DFT results

| Compound | Space group | Case | Theory | Remark | Result |
|---|---|---|---|---|---|
| NbWMo2 | Cmm2 | (010) surface, 9.1 Å film | DFT (PBE) | - | vacuum work function 4.55 eV |
| (100) TiNbSi₂ surface | No. 71 | 3.6 Å film | DFT (PBE) | - | density of states within about 0.2 eV of the Fermi energy 1.151 states/eV per atom |
| HfGeO₄ | No. 65 | N dopant on an O site (N_O) (next to 1 Ge and 2 Hf), 6.25% N | DFT (PBEsol) | - | total spin moment m_s of the cell 1 μ_B; largest local magnetic moment (spin contribution) 0.715 μ_B |
| Ba2LuNbO6 | Fm-3m | neutral Ba vacancy, 30-atom cell | LAK | - | total spin moment m_s of the cell 2 μ_B; largest local magnetic moment (spin contribution) 0.190 μ_B |
| TiVS₄ | No. 10 | ultrathin sheet, 1 layer | DFT-LDA | - | magnetic moment per atom 0.00 μ_B/atom |
| L12 LaPd₃ | - | - | DFT (r2SCAN) | - | average band velocity magnitude at E_F 7.943 10⁵ m/s |
| CdZn₂In₂O₆ | No. 160 | neutral antisite Zn on the In sublattice (Zn_In) (5-fold site), 44-atom cell, from the pure elements | DFT (PBE) | - | ΔE_f 1.12 eV |
| TiTaAl₆ | No. 123 | neutral vacancy on the Ti sublattice (V_Ti), 32-atom cell | DFT (PBEsol) | - | density of states within about 0.4 eV of the Fermi energy 0.312 states/eV per atom |
| AgCu | - | (001) film, about 9 Å thick, with In for the outermost Ag | optB86b-vdW | - | vacuum work function 4.36 eV |
| SnSi2 | I-4m2 | Bi substituting for Sn, 1 in 10 | DFT (r2SCAN) | - | unit-cell parameter a 4.119 Å; c-axis length 17.54 Å; average distance from the dopant site to its 4 nearest neighbors 2.686 Å; volume change per atom 0.738 % |
| KLaTi₂O₆ | No. 121 | - | DFT (PBE) | doubtful | conduction-band effective mass 1.08 mₑ |
| SnGeS₃ | No. 14 | ultrathin sheet, 2 layers | rev-vdW-DF2 | - | ionisation energy 5.72 eV |
| SeS2 | C2 | - | PBE+D3(BJ) | - | conduction-band effective mass 0.32 mₑ |
| Ti₂MnB₆ | No. 166 | - | DFT (PBE) | - | bulk modulus 230 GPa |
| Sb₄SeSTe₄ | No. 1 | I dopant on a Te site (I_Te) (site 1 of 4), 1 in 12 | DFT (r2SCAN) | - | substitution energy E_sub 0.10 eV |
| CoPtGe2 | Pmn21 | - | MACE-MPA-0 (machine-learned potential) | without LO-TO splitting | highest Γ-point phonon frequency 261 cm-1 |